| Formula | Space group | Method | Remark | Mixing enthalpy with respect to I4/mmm VZn8 and I4/mmm VPt8 [meV per atom] |
|---|---|---|---|---|
| Pt5 V1 Zn3 | Imm2 | DFT (PBEsol) | doubtful: the cell and its end members may not have kept one structure | -235.0 |